Calculated properties

Ta<sub>4</sub>Mo<sub>3</sub> [R-3m], point defect Ti<sub>Ta</sub> (site 1 of 2), 1 in 16 by DFT (PBEsol) → ΔE<sub>sub</sub> 0.20 eV
double perovskite La2NiRuO6, (010) surface plane, d_slab = 5.6 Å by DFT (PBEsol) → largest local spin magnetic moment μ<sub>spin</sub> 0.844 μB
Pt [I4/mmm], (110) facet, 11.9 Å film by HSE06 hybrid DFT → workfunction 5.63 eV; vs observed: Pt (Fm-3m): work function = 5.84 eV (single crystal, (110) face, field emission)
Ta<sub>6</sub>AlGe [Pm-3], point defect Sb<sub>Ge</sub>, 1 in 4 by DFT-LDA (remark: doubtful: it includes the strain energy of another functional's geometry) → ΔE<sub>sub</sub> 0.26 eV
Sr2Rh4PdSb3 [P-4m2], neutral Sb vacancy (4-fold site), 30-atom cell by optB88-vdW → density of states within about 0.4 eV of the Fermi energy 0.684 states/eV per atom
ordered Mg<sub>2</sub>Si<sub>0.5</sub>Ge<sub>0.5</sub>O<sub>4</sub> [P3m1] by DFT (PBEsol) → average electronic part of the relative permittivity 3.051, mean long-wavelength refractive index 1.747, refractive index difference n<sub>e</sub> − n<sub>o</sub> 0.048
SrRuGe<sub>3</sub> [I4mm] by DFT (PBEsol) → average volume per atom 19.9 Å³/atom
CuCrGeS<sub>4</sub> [C2/m], neutral point defect Ge<sub>S</sub> (next to 1 Cr, 1 Cu and 2 Ge), 28-atom cell, from the pure elements by r2SCAN+rVV10 → E<sub>form</sub> 2.84 eV
ordered Hg<sub>0.75</sub>Zn<sub>0.25</sub>Se<sub>0.5</sub>Te<sub>0.5</sub> [R3m], (11-20) facet, 11.0 Å film by GAM → EA 4.40 eV
Co<sub>3</sub>IrAl<sub>4</sub> [Im-3m] by r2SCAN meta-GGA → density of states within about 0.4 eV of the Fermi energy 0.394 states/eV per atom
TiRh<sub>5</sub> [Cmmm] by vdW-DF3-opt1 (remark: doubtful: it includes the strain energy of another functional's geometry) → ΔH<sub>f</sub> -0.42 eV/atom
ordered Zr<sub>0.2</sub>Ti<sub>0.8</sub>Fe [P4/mmm] by MACE-MPA-0 (machine-learned potential) → C<sub>44</sub> 59.80 GPa, Poisson's ratio (Voigt–Reuss–Hill average) 0.304, longitudinal wave velocity of the polycrystalline aggregate 6.322 km s⁻¹, v<sub>t</sub> (polycrystal) 3.356 km s⁻¹, Debye temperature Θ<sub>D</sub> from the average sound velocity 468.8 K
Pt2Al [Pnma], Sn substituting for Al, 1 in 8 by r2SCAN meta-GGA → lattice parameter a 5.464 Å, b lattice parameter 4.087 Å, cell parameter along the c axis 8.016 Å, mean distance between the dopant and its 10 nearest neighbours 2.755 Å, change in cell volume per atom 2.252 %
Pt2CuAl [P4/mmm], Sn substituting for Cu, 1 in 8 by r2SCAN meta-GGA → lattice parameter a 3.983 Å, cell parameter along the c axis 3.547 Å, mean distance between the dopant and its 12 nearest neighbours 2.790 Å, change in cell volume per atom 2.321 %
Li4BaAs2 [R-3m] by DFT (PBEsol) → ΔH<sub>f</sub> -0.86 eV/atom
Cs<sub>3</sub>GeF<sub>7</sub> [P4/mbm], neutral point defect Cs<sub>i</sub>, 44-atom cell by DFT-LDA → net spin magnetisation per cell 1 μB, largest local spin magnetic moment μ<sub>spin</sub> 0.701 μB
ordered MoS<sub>0.5</sub>Te<sub>1.5</sub> [P-6m2], neutral point defect S<sub>i</sub>, 48-atom cell, from the pure elements by SevenNet-l3i5 (machine-learned potential) (remark: doubtful: it includes the strain energy of another functional's geometry) → E<sub>form</sub> 1.42 eV
HfSn3S4Se2Te2 [Cm] by r2SCAN+D3(BJ) → ΔH<sub>f</sub> -0.65 eV/atom
Sr<sub>2</sub>Al<sub>7</sub>Si [P-4m2], neutral point defect Sr<sub>i</sub>, 40-atom cell by HSE12s → density of states within about 0.4 eV of the Fermi energy 0.284 states/eV per atom
RuPd2O6 [P-31m] by rVV10 → average volume per atom 11.8 Å³/atom
Co<sub>2</sub>Pt<sub>3</sub> [I4/mmm], point defect Mn<sub>Co</sub>, 1 in 10 by PBEsol+DMFT → largest screened d-shell local moment in the paramagnetic phase 3.659 μB, highest instantaneous on-site magnetic moment of the d electrons 3.815 μB
CaPt<sub>2</sub>Au<sub>4</sub> [I4/mmm] by r2SCAN+SOC → ΔH<sub>f</sub> -0.40 eV/atom
CuGeP<sub>2</sub> [I-42d] by r2SCAN meta-GGA → density of states within about 0.2 eV of the Fermi energy 0.490 states/eV per atom
Fe2IrRh6 [C2/m], (001) surface, 19.3 Å film by EV93 → workfunction 4.33 eV